Calculated properties

SnMn₃O₈ [P6₃mc] / r²SCAN / computed gap between filled and empty bands at the mesh's k-points, which can be wider than the band gap (0 if under 0.1 eV) 1.82 eV
FeBiS₃ [R3m], under 2 GPa pressure / SevenNet-0 (machine-learned potential) / volume 18.5 Å³/atom